At the r2SCAN meta-GGA level, a sheet of HfSSe (+2.4% biaxial strain in its plane) shows an energy relative to the unstrained cell of 12.94 meV/atom and a mean in-plane stress, positive in tension of 2.148 N/m.